First-principles data

Q: What does RPBE give for a regular Hf-O bond near the interface of amorphous HfO2 on monolayer WS2 (2.2 Å into the amorphous HfO2 from interface 1, total charge 0, reaction: Hf-O + HF → Hf-F + H-O) (remark: one path at one site in one model; a doubtful saddle; no saddle lies above both ends; not checked against measurements)?
A: The reverse barrier is 1.34 eV.

Q: What does HSE06-D3(BJ)//r2SCAN+rVV10 with a CCSD(T) cluster correction give for the etch step (*N)3Si(NH2) + HCl(g) → (*N)3SiCl + NH3(g) (HCl replacing NH2) on β-Si3N4(10-10) with a mixed termination of 4.5 NH2 nm⁻² and 4.5 NH nm⁻² (1.32 nm² cell) (remark: r2SCAN+rVV10 missed its lab check on barriers; a higher saddle may lie on the way; a lower path may exist; the saddle covers only a later part of the step; the saddle covers only part of the step)?
A: The energy barrier for the back reaction from the adsorbed product complex is 0.72 eV.

Task: estimate the rev-vdW-DF2//r2SCAN+rVV10 result for the etch step (*Si)SiF3 → *SiF + SiF2(g) (SiF2 leaving; once the site has reacted with 2 F2) on Si(100)-(2×1), with one F on each dimer atom (1.18 nm² cell) (remark: r2SCAN+rVV10 missed its lab check on barriers).
Answer: energy barrier of the back reaction from the adsorbed products 0.21 eV

Q: What does r2SCAN+rVV10 give for the ligand transfer O* + PF5 → O-PF4* + F*, which hands F to a top Mg atom (originally bonded to 5 O) on adsorbate-free MgO(100) (1.41 nm² cell) (remark: not checked against measurements; a higher saddle may lie on the way; a lower path may exist; includes a rearrangement of the surface; the saddle covers only part of the step; the saddle may be that of another motion)?
A: The reverse barrier is 0.24 eV.

Q: What does RPBE//r2SCAN+rVV10 give for the etch step *GaCl2 + Cl2(g) → *GaCl2-Cl + Cl (on 1 P), where Cl is shared with Ga (Cl2 splitting its Cl-Cl bond; once the site has reacted with 2 Cl2) on adsorbate-free GaP(110) (1.25 nm² cell) (remark: not checked against measurements; a barrierless path may exist; a higher saddle may lie on the way; a lower path may exist; the molecule first splits at other atoms; the saddle covers only a later part of the step; the saddle covers only part of the step)?
A: The reverse barrier is 0.08 eV.

Q: What does HSE06-D3(BJ)//r2SCAN+rVV10 with a ωB97M-V cluster correction give for the reaction O-H* + BCl3 + NH3 → O-BCl2* + NH3·HCl (first ligand exchange) on (101) face of α-cristobalite (SiO2) bearing 4.9 single silanols (≡Si–OH) per square nanometre (1.63 nm² cell) (remark: r2SCAN+rVV10 missed its lab check on barriers; a higher saddle may lie on the way; the saddle covers only a later part of the step; the saddle covers only part of the step)?
A: The back-reaction barrier from the surface-bound products is 0.01 eV.

Task: estimate the r2SCAN result for an As dangling-bond defect (Ga2In back-bonded) in the near-interface region of the Al2O3/In0.5Ga0.5As(110) stack (1.1 Å into the In0.5Ga0.5As from interface 2, the lower (110) face of In0.5Ga0.5As against Al2O3, total charge -1, reaction: As-H + H in a bond of the channel → bare As + H2) (remark: one path at one site in one model; the products have a lower arrangement; not checked against measurements).
Answer: reverse barrier 1.40 eV

Task: estimate the RPBE//r2SCAN+rVV10 result for the reaction O-H* + O-Sn(NMe2)3* → (O)2Sn(NMe2)2* + HNMe2 (later ligand exchange; following O-H* + Sn(NMe2)4 → O-Sn(NMe2)3* + HNMe2; the grafted Sn is bonded to one O of the surface) on hydroxylated bixbyite In2O3(111) with 3.4 bridging OH/nm² (1.78 nm² cell) (remark: r2SCAN+rVV10 missed its lab check on barriers; a higher saddle may lie on the way; the saddle covers only a later part of the step; the saddle covers only part of the step).
Answer: reverse barrier height with respect to the products in their adsorbed state -0.04 eV